DFT results

polar orthorhombic (Pca21) ZrO2 with Y on 6.25% of the cation sites and Ta on 6.25% of the cation sites, ε = +2% (biaxial), (001) film, Zr28Y2Ta2O64 SQS supercell, uniform P reversal along the tetragonal-mediated path by r2SCAN (remark: not checked against measurements; the tetragonal structure is no minimum here, so the path may pass by others) => energy of the reversed state relative to the start, with the dopants left in place -4.2 meV per formula unit, spontaneous polarization (half the charge switched along c) 40.4 μC/cm²
Hf0.5Zr0.5O2 in the polar orthorhombic Pca2_1 structure doped with Sn at 6.25% of cation sites and containing uncompensated O vacancies at 1.56% of O sites, σ = 0, one Hf15Zr15Sn2O63 SQS supercell, coherent polarization reversal with polar/spacer layer exchange by r2SCAN (remark: not checked against measurements) => energy of the reversed state relative to the start, with the dopants left in place 17.7 meV per formula unit, spontaneous polarization (half the charge switched along c) 47.4 μC/cm²
Ge-substituted Pca2₁ Hf0.5Zr0.5O2, 9.38% of cation sites, σ = 0, one Zr15Hf14Ge3O64 SQS supercell, coherent polarization reversal with polar/spacer layer exchange by r2SCAN+rVV10 (remark: not checked against measurements) => energy of the reversed state relative to the start, with the dopants left in place -0.7 meV per formula unit, spontaneous polarization (half the charge switched along c) 38.9 μC/cm²
polar orthorhombic (Pca21) ZrO2 with Lu on 12.5% of the cation sites and Ta on 12.5% of the cation sites, σ = 0, one Zr24Lu4Ta4O64 SQS supercell, coherent polarization reversal with polar/spacer layer exchange by PBEsol (remark: not checked against measurements) => energy of the reversed state relative to the start, with the dopants left in place -4.2 meV per formula unit, spontaneous polarization (half the charge switched along c) 54.1 μC/cm²
polar orthorhombic (Pca21) ZrO2 with Gd on 6.25% of the cation sites, Ge on 3.12% of the cation sites and compensating vacancies on 1.56% of the O sites, stress-free, one quasi-random Zr29Gd2GeO63 cell, uniform polarization reversal through the tetragonal structure by LDA (remark: not checked against measurements) => energy of the reversed state relative to the start, with the dopants left in place 23.0 meV per formula unit, spontaneous polarization (half the charge switched along c) 45.2 μC/cm²
polar orthorhombic (Pca21) HfO2 with In on 6.25% of the cation sites and compensating vacancies on 1.56% of the O sites, stress-free, one quasi-random Hf30In2O63 cell, uniform polarization reversal with the polar and spacer layers swapping roles by r2SCAN+rVV10 (remark: not checked against measurements) => energy of the reversed state relative to the start, with the dopants left in place 8.0 meV per formula unit, spontaneous polarization (half the charge switched along c) 50.1 μC/cm²
vacancy-compensated Sm-doped Pca2₁ HfO2, Sm on 6.25% of cation sites and vacancies on 1.56% of O sites, σ = 0, one Hf30Sm2O63 SQS supercell, coherent polarization reversal with polar/spacer layer exchange by PBEsol (remark: not checked against measurements) => energy of the reversed state relative to the start, with the dopants left in place 20.2 meV per formula unit, spontaneous polarization (half the charge switched along c) 48.5 μC/cm²
polar orthorhombic (Pca21) ZrO2 with Sc on 6.25% of the cation sites and compensating vacancies on 1.56% of the O sites, (001) film at +2% biaxial strain, one quasi-random Zr30Sc2O63 cell, uniform polarization reversal with the polar and spacer layers swapping roles by LDA (remark: not checked against measurements) => energy of the reversed state relative to the start, with the dopants left in place 8.8 meV per formula unit, spontaneous polarization (half the charge switched along c) 46.3 μC/cm²
vacancy-compensated Gd-doped Pca2₁ Hf0.5Zr0.5O2, Gd on 6.25% of cation sites and vacancies on 1.56% of O sites, ε = +3% (biaxial), (001) film, Hf15Zr15Gd2O63 SQS supercell, uniform P reversal along the tetragonal-mediated path by r2SCAN+rVV10 (remark: not checked against measurements; the tetragonal structure is no minimum here, so the path may pass by others) => energy of the reversed state relative to the start, with the dopants left in place 17.9 meV per formula unit, spontaneous polarization (half the charge switched along c) 36.5 μC/cm²
Ge-substituted Pca2₁ ZrO2, 6.25% of cation sites, 0 GPa, one Zr30Ge2O64 quasirandom supercell, spatially uniform +P to −P switching, tetragonal pathway by r2SCAN+rVV10 (remark: not checked against measurements) => energy of the reversed state relative to the start, with the dopants left in place 10.1 meV per formula unit, spontaneous polarization (half the charge switched along c) 43.6 μC/cm²
polar orthorhombic (Pca21) Hf0.5Zr0.5O2 with In on 6.25% of the cation sites and Ta on 6.25% of the cation sites, σ = 0, one Hf14Zr14In2Ta2O64 SQS supercell, coherent polarization reversal with polar/spacer layer exchange by LDA (remark: not checked against measurements) => energy of the reversed state relative to the start, with the dopants left in place 0.5 meV per formula unit, spontaneous polarization (half the charge switched along c) 56.5 μC/cm²